First-principles data

formula, space group, functional, bulk modulus [GPa]
monoclinic ordered Sn0.5Ge0.5S0.5Te0.5, "Pm, #6", rVV10, 27